[LC-ωPBE-D3(BJ)/SMD//B3LYP-D4 with no outer waters and a literature proton hydration energy] dissociation step [In(OH)2(H2O)4]⁺ = [In(OH)3(H2O)3] + H⁺ (aqueous) (remark: the same calculation in ωB97M-V/SMD missed its lab check; the method's mean absolute error on like measurements is 4.1 log units): acid ionization constant (pK_a) at 25 °C = 8.6
[RPBE on r2SCAN geometries] cubic iridium [Fm-3m], vacancy-assisted molybdenum migration, replacing iridium, with an iridium-site vacancy as its partner (remark: not checked against measurements; a lower, disordered structure isn't counted): activation energy for migration in three dimensions = 2.68 eV, E_saddle,max (solute hops) − E_min (solute–vacancy pair) = 2.68 eV, solute–vacancy binding enthalpy at 0 K (positive when the pair is bound) = -0.08 eV
[DFT-PBEsol] anatase polymorph of TiO2 with 2 O-site vacancies and substitution of 2 Ti by Zn per 8 formula units, stress-free P21 structure, lowest-energy arrangement identified, parent anatase axes, a ≤ b (remark: the same calculation in r2SCAN+rVV10 missed its lab check; the anatase cell is probably only metastable; the anatase cell is partly reconstructed): frequency of the soft mode polarized along a = 427 1/cm, frequency of the soft mode polarized along b = 95 1/cm, polar soft-mode frequency ω_SM along c = 231 1/cm, soft-mode dielectric strength normalised to the sum over all polar phonons (E ∥ a) = 0.14, b-axis soft-mode contribution normalized to the b-axis ionic dielectric constant = 0.25, soft-mode fraction of the ionic dielectric constant along c = 0.13
[LC-ωPBE-D3(BJ)/SMD//B3LYP-D4] the aqueous cleavage of the Si-H bond of Si(GeH3)3-H (a cluster model of SiGe) by OH⁻, 3 further explicit waters, etchant at 1 mol/L, associative path (remark: this method missed its lab check; in ωB97M-V/SMD it lies below a neighboring minimum, so is no barrier from that side): relative Gibbs energy of the third transition state (hydrogen transfer, 25 °C, separated reactants = 0) = 70.1 kJ mol⁻¹
[r2SCAN+rVV10] Si dangling bond back-bonded to three N atoms near the interface of Si3N4 on the polar faces of Al0.25Ga0.75N, 1.0 Å into the amorphous Si3N4 from interface 2, the N face, (000-1), of Al0.25Ga0.75N against Si3N4, total charge 0, reaction: Si• + H2 → Si-H + H (remark: one path at one site in one model; not checked against measurements): energy change from the isolated neutral dangling bond and gaseous H2 to the initial state = 0.00 eV, saddle-point energy relative to the neutral dangling bond and H2 at infinite separation = 0.58 eV, ΔE(∞), reactants and products each at infinite separation = 0.68 eV
[binary-encounter-Bethe (BEB) theory on Hartree-Fock orbitals with an ωB97M-V threshold] gaseous La(iPrCp)3, name: tris(isopropylcyclopentadienyl)lanthanum (remark: not checked against measurements; its ionization threshold is unsure; Hartree-Fock's electronic state may differ from DFT's): total electron-impact ionization cross section at 50 eV = 56.9 Å², total electron-impact ionization cross section at 70 eV = 60.2 Å², total electron-impact ionization cross section at 100 eV = 58.5 Å², total electron-impact ionization cross section at 200 eV = 46.2 Å², total electron-impact ionization cross section at 500 eV = 26.9 Å², total electron-impact ionization cross section at 1000 eV = 16.3 Å²
[PBEsol ΔSCF on r2SCAN geometries] amorphous Al2O3 sandwiched between Mo(110) electrodes with 6.2 additional O atoms/nm², mean line of the regular Al atoms 3 to 5.5 Å from the metal in the amorphous Al2O3 in a stack (remark: one small model of the interface; the stack has a lower, rebuilt form; the oxide's binding energies are probably too high): binding energy of the aluminum 2p core level from the Fermi energy, calibrated using one experimental line = 75.36 eV
[BEEF-vdW on rev-vdW-DF2 geometries] bare (-111)-oriented monoclinic HfO2 surface, ordered monolayer of the phosphonic acid C11H25O3P (R-PO(OH)2 → RPO3H* + H*, R = undecyl, H* on a surface anion), 2-molecule cell, 4.58 molecules/nm² (remark: not checked against measurements; a proton has passed between the heads, so the equation gives their average form): ΔE_rxn per molecule (vs uncoated surface + gas, negative if favourable) = -2.53 eV
[scalar-relativistic CCSD(T)] an isolated pair of neutral H and Cs atoms, lowest electronic state found, classical scattering by the repulsive part of the potential, by centre-of-mass energy (remark: not checked against measurements): momentum-transfer cross section at 100 eV = 1.40 Å², momentum-transfer cross section at 300 eV = 0.620 Å²
[r2SCAN+rVV10] w-AlN with mutually compensating cation and nitrogen vacancies (4.17% and 4.17% of the respective sublattices), relaxed lattice, Al46N46 simulation cell (remark: this method missed its lab check): kt2 (electromechanical coupling) = 7.8 %
[G₀W₀@r2SCAN] free-standing monolayer PdS2 (pentagonal): calculated band gap, E_g = 2.49 eV
[transition-state theory on r2SCAN+rVV10] bare Mo(110), reaction EtI → I* + C2H5* (EtI = iodoethane), 1.12 nm² cell, gas at 10 Pa (remark: this method missed its lab check on sticking probabilities; a lower path may exist; with estimated vibrations): log10 of the net turnover frequency in s⁻¹ at 150 °C, neglecting competing reactions = 4.3, log10 of the net turnover frequency in s⁻¹ at 250 °C, neglecting competing reactions = 4.3, log10 of the net turnover frequency in s⁻¹ at 350 °C, neglecting competing reactions = 4.2, log10 of the net turnover frequency in s⁻¹ at 450 °C, neglecting competing reactions = 4.2